DFT results

Compound	Case	Method	Remark	Result
m-ZrO$_2$	complex formed by Zr-site Y and Zr-site Mg, charge state -1	r2SCAN	such values missed their lab check	O 1s initial-state CLS (binding-energy scale, perfect-crystal reference) of one atom at a distance of 1.4 Å from the defect centre -0.76 eV; O 1s initial-state CLS (binding-energy scale, perfect-crystal reference) of one atom at a distance of 1.7 Å from the defect centre 1.81 eV; O 1s initial-state CLS (binding-energy scale, perfect-crystal reference) of one atom at a distance of 2.5 Å from the defect centre -0.47 eV; O 1s initial-state CLS (binding-energy scale, perfect-crystal reference) of one atom at a distance of 2.7 Å from the defect centre -0.59 eV; O 1s BE shift vs. the defect-free crystal in the initial-state approximation (single atom 2.9 Å from the defect centre, 3rd highest in value of 3 environments at this distance) -0.50 eV; initial-state O 1s core-level binding energy shift relative to the pristine crystal for an atom 2.9 Å from the defect center (2nd highest value among 3 inequivalent site types at that distance) -0.27 eV
atomic carbon adsorbed on the Si-terminated (112) surface of tetragonal WSi$_2$ with 14.5 preadsorbed silicon atoms per nm²	1.24 nm² surface supercell	RPBE//rev-vdW-DF2	the same calculation in rev-vdW-DF2 missed its lab check on clean surfaces; the surface itself rearranges; the search may have missed a lower arrangement of the layer	adsorption energy penalty vs. the clean surface (positive = weaker binding) -1.17 eV
free-standing (011) slab of polar orthorhombic (Pca21) HfO$_2$ with 8 cation layers	polarization along c, fluorine substituted for oxygen 2:1 on both surfaces, 2 O replaced per surface per 37 Å² cell	r2SCAN+rVV10	not checked against measurements; the bare film is only metastable	shift in bulk-based ionization potential from the bare-slab value (averaged over both surfaces) 3.42 eV
cubic La$_2$O$_3$	Pt in an interstitial position	r2SCAN	the guest may have taken a host atom's site; this charge state isn't settled	minimum Pt–La interatomic distance in charge state -3 2.68 Å